- eta2-CuAl, single-crystalline, (001) top surface, I ∥ [010], specularity parameter p = 0 at all surfaces: r2SCAN + a Boltzmann size-effect model (remark: not checked against measurements; its bulk resistivity comes from a calculation that missed its lab check) electrical resistivity as a 5 nm thin film at 295 K 12.6 μΩ cm, electrical resistivity as a 10 nm thin film at 295 K 8.65 μΩ cm, electrical resistivity as a 20 nm thin film at 295 K 6.42 μΩ cm
- freestanding HfO2 membrane with (-101) faces and 7 cation layers, derived from the monoclinic P21/c polymorph, nothing adsorbed on either face: HSE06 on r2SCAN+rVV10 geometries (remark: not checked against measurements; the k-mesh can miss a band edge) energy from the valence band maximum to the vacuum level (average of both surfaces) 7.62 eV, electron affinity referenced to the mean vacuum level of the two surfaces 1.98 eV, calculated energy gap (counting any surface states) 5.64 eV
- clean GaAs(001)-β2(2×4), strained by −3.0% in its plane, reaction 2 As (top layer) → As2(g) + a dimer vacancy (desorption of a group V dimer) at the two atoms of one dimer (bare As and bare As), outermost-layer dimer, 2.40 nm² slab cell: r2SCAN+rVV10 (remark: for the first to leave a perfect terrace) ZPE(separated products) − ZPE(initial state) -0.04 eV
- a Si dangling bond (backed by three Si) near the interface of SiO2 on Si(001), 0.7 Å into the Si from interface 2, total charge 0, reaction: Si• + H2 → Si-H + H: r2SCAN (remark: one path at one site in one model; the released atom ends up bonded, not free; an end point may not be fully relaxed; more than one step, with one saddle converged; the same calculation in HSE06 missed its lab check) energy at the top of the minimum-energy path relative to the unreacted neutral dangling bond and isolated H2 1.18 eV
- unsupported (112) thin film of I41/amd anatase TiO2 with a thickness of 6 metal-atom layers, per face and per 29 Å² cell: 1 O exchanged, each for 2 Cl: r2SCAN+rVV10 (remark: not checked against measurements) eff. coordination no., cation layer 1 from the surface, avg. of both faces 4.9, eff. coordination no., cation layer 2 from the surface, avg. of both faces 5.9, eff. coordination no., cation layer 3 from the surface, avg. of both faces 5.9
- Pb (single atom) / free-standing pristine 1L InSe: RPBE on r2SCAN+rVV10 geometries (remark: not checked against measurements) out-of-plane migration barrier through the layer from the landing site 2.23 eV
- aqueous cleavage of the Si-O bond of Si(CH3)2(OSi(CH3)3)-OSi(CH3)3 by acid hydrolysis with H3O⁺, 3 more waters included explicitly, 1 mol dm⁻³ etchant, proceeds directly with no adduct: PBE0-D3(BJ)/SMD//B3LYP-D4 (remark: this method missed its lab check; the change with temperature is unreliable; the vibrations don't confirm a saddle; probably too high, as the hydronium must stay beside the bond) log10 of the pseudo-first-order Eyring rate constant per bond in s⁻¹ at 80 °C and 1 mol/L etchant -2.3, log10 of the pseudo-first-order Eyring rate constant per bond in s⁻¹ at 160 °C and 1 mol/L etchant -1.3
- combined attack of HF and H3O⁺ on a Si(CH3)(OH)2-NHSiH3 cluster representing SiCN with Si–N bond rupture in aqueous medium, 3 additional explicit water molecules, 1 M preassociated etchant, associative pathway: r2SCAN-D4/SMD//B3LYP-D4 (remark: this method missed its lab check; the change with temperature is unreliable; ωB97M-V's Si-N barriers are far below those from measured etch rates) log10 of the per-bond transition state theory rate in s⁻¹ at 80 °C with 1 M preformed etchant complex 7.9
- reaction Ni(CH2CHCH2)(Cp)* + O* → Ni(cyclo[CCHCHCHCH])(CH2CHCH2)* + OH* on Ni(111): harmonic transition-state theory on rev-vdW-DF2 (remark: this method missed its lab check on barriers) 300 °C reverse rate constant per site at unit coverages, log10(k/s⁻¹) -8.1
- splitting of chemisorbed CH3O into adsorbed HCHO and a hydrogen adatom on Al-terminated RuAl(100): rev-vdW-DF2 (remark: a structure isn't fully relaxed) C-H bond length in the transition state (breaking bond) 3.03 Å, ν_imag of the transition state (magnitude, slab frozen) 114 cm^-1, q_ads(TS), net Bader charge -1.35 e, zero-point energy contribution to the forward activation barrier -0.19 eV
- gas-phase reaction [Sc(vinyl)3]2 → 2 Sc(vinyl)3: r2SCAN-D4//PBE0-D3(BJ) (remark: not checked against measurements) enthalpy of dissociation at 298 K 172.4 kJ/mol
- CHCC adsorbed on the Al/Ni termination of NiAl(110): optB88-vdW//rev-vdW-DF2 (remark: the same calculation in rev-vdW-DF2 missed its lab check) formation energy with CH4(g) and H2(g) as reference states 5.09 eV
- amorphous Si3N4 with 4.3×10¹⁴ cm⁻² NH2 and 4.3×10¹⁴ cm⁻² NH, reaction N-H* + Hf(OtBu)4 → N-Hf(OtBu)3* + tBuOH (Hf(OtBu)4 = tetrakis(tert-butoxo)hafnium) at a full inhibitor layer of acetylacetone (enol) (bound by Hacac + NH2* → C5H7O2* + NH3; 3.4 per nm²), A = 1.16 nm² per cell: HSE06-D3(BJ)//r2SCAN+rVV10 (remark: not checked against measurements; crowded by its periodic images; from a constrained structure, not a true saddle; its edge-sharing tetrahedra may be unusually reactive; one patch of a glass that a learned potential made; other bonds change too; the slab has a lower form) ΔE‡ (from the adsorbed state) 8.56 eV
- AlCpI adsorbed on Al-terminated Al3Ti(110): RPBE//rev-vdW-DF2 (remark: the same calculation in rev-vdW-DF2 missed its lab check) formation energy referenced to solid Al and gas-phase CH4, HI and H2 4.77 eV
- [Sn(NH2OH)(OH)4(H2O)] in water, distorted octahedral, singlet, ligand bound by 1 amine N, protonated at O on N; ligand, in any protonation state: hydroxylamine: B3LYP-D4/C-PCM with no outer waters d(Sn–N_amine) 2.305 Å, shortest tin–hydroxide bond length 2.029 Å, longest Sn–O(hydroxide) bond length 2.050 Å, length of the Sn–O(aqua) bond 2.346 Å
- an N vacancy near the interface of Si3N4 on Si(111), 4.2 Å into the amorphous Si3N4 from interface 2, at a site bonded to 3 Si, Fermi level at the VBM of Si, against N2 molecules: HSE06 (remark: one site in one model; includes a wider rearrangement of the stack; not converged with the cell's size; not checked against measurements) ΔH_f (q = 0) 2.53 eV, ΔH_f (q = -1) 4.19 eV
- TiSi2 in P6_222, stacking fault on (0001), 1/6[2-1-10] translation across the fault plane: LDA on r2SCAN geometries (remark: the same calculation in r2SCAN missed its lab check) planar fault energy 545 mJ/m²
- amorphous In-Ga-Zn-O (In:Ga:Zn = 3:2:1), O atom (bonded to 3 In at 2.07 to 2.13 Å), non-defective cell, melt-quench realization 2: LAK on r2SCAN geometries (remark: such values missed their lab check; a learned potential made the glass) ¹⁷O quadrupolar coupling constant C_Q 5.75 MHz
- α-quartz SiO2(0001) with 9.7 F per nm², etch step (*O)SiF3 + COF2(g) → *OCOF + SiF4(g) (COF2 breaking the last Si-O back bond; once the site has reacted with 1 HF), 1.44 nm² cell: HSE06-D3(BJ)//r2SCAN+rVV10 (remark: r2SCAN+rVV10 missed its lab check on barriers) intrinsic activation barrier (referenced to the adsorbed reactants) 2.78 eV, E_TS (relative to separated reactants) 2.56 eV, backward activation energy E_a,b (adsorbed products as reference) 2.98 eV, overall activation energy (maximum energy rise from any state to any later state, desorption included) 2.78 eV
- S in place of Si at the Σ3 (112)[1-10] symmetric tilt boundary of CaF2-structure CoSi2, substitutional at a Si site 3.2 Å from the GB plane, one solute per 1.04 nm²: r2SCAN (remark: not checked against measurements) ΔE_seg from a substitutional site in bulk CoSi2 (negative = attractive) 0.01 eV
- Cl on O's site in amorphous InGaZnO4 of low density (5.24 g/cm³), at an O site originally bonded to Ga at 1.84 Å, Ga at 1.84 Å, Zn at 2.04 Å, Fermi level at the conduction band minimum, against ½Cl2 and ½O2: r2SCAN (remark: a learned potential made the glass; not checked against measurements; one site in one model) charged-state formation energy (q = +1) 1.64 eV
- NbN(001)/Pca2_1-Hf0.5Zr0.5O2(001)/NbN(001) capacitor under short-circuit boundary conditions, 8 cation planes thick, ordered alloy, rock-salt NbN strained to fit the film, abrupt single-domain model, polarization counted from cubic fluorite, at the interface that the polarization points away from: r2SCAN+rVV10 (remark: not checked against measurements; the electrode is strained by up to 6.6%; the film became distorted at an interface; the film reconstructed here) number of contacts from film O to electrode Nb, normalized by interface area 9.5 per nm², shortest contact distance between film O and electrode Nb atoms 2.06 Å, mean contact distance d(O_film–Nb_electrode) 2.10 Å, number of contacts from film Zr to electrode N, normalized by interface area 1.9 per nm², shortest contact distance between film Zr and electrode N atoms 2.28 Å, mean contact distance d(Zr_film–N_electrode) 2.28 Å
- Cl loss from SiFClI2⁺ to give SiFI2⁺ in the gas phase: ωB97M-V//ωB97X-D3(BJ) (remark: not checked against measurements) energy of dissociation at 0 K 2.50 eV
- zinc-blende GeSi, substitutional Na on the Ge site: HSE06 (remark: not converged with the cell's size; unreliable, as a larger cell changes the relaxation energy greatly) ⟨ħω⟩ (h⁺ capture, initial q = -2) 26 meV